An O atom (bonded to 2 In and 1 Ga; 2.94 Å from the defect) at an O vacancy (charge 0; the missing O was bonded to 2 Ga and 1 Zn; nearest metals Zn at 1.3 Å, Ga at 1.6 Å, Ga at 1.7 Å, Ga at 3.5 Å and In at 3.8 Å) in amorphous InGaZnO4 of low density (4.75 g/cm³) was studied in LAK on r2SCAN geometries (remark: such values missed their lab check; a learned potential made the glass), where its ¹⁷O quadrupole coupling constant (C_Q) equals 4.37 MHz.
An O atom (of a hydroxyl; neighbours Ga at 2.05 Å (which has 5 O), In at 2.28 Å (5 O), In at 2.34 Å (6 O); H at 0.991 Å; 0.99 Å from the defect) at interstitial H (charge +1; as a hydroxyl; nearest metals Ga at 2.4 Å, Zn at 2.6 Å, In at 2.6 Å, Ga at 2.7 Å and Zn at 2.9 Å) in non-crystalline In–Ga–Zn oxide with [In]:[Ga]:[Zn] = 1:3:2 was studied in LAK on r2SCAN geometries (remark: such values missed their lab check; a learned potential made the glass), where its ¹⁷O quadrupole coupling constant (C_Q) equals 5.01 MHz and its quadrupole asymmetry parameter η equals 0.84.